Computed values

r²SCAN with HSE06 band edges predicts that Ir on La's site in hexagonal La2O3 (P-3m1) (remark: spin-orbit coupling matters here, and is left out; less sure for a partly filled d or f shell; r2SCAN misplaces the host's 4f levels; the carriers may be the host's own; a charge may not be stable; the host's gap may be too narrow) has a (4+/3+) charge transition level above the VBM of 0.48 eV and a (4+/3+) charge transition level below the CBM of 4.80 eV.

r²SCAN predicts that Se_Si-Sb_Si in silicon-I (lowest-energy structure taken separately for each charge) has a (+/0) charge transition level above the VBM of 0.67 eV, a pressure coefficient of ε(+1/0) − EV of -7 meV/GPa and a d[EC − ε(+1/0)]/dP of -11 meV/GPa.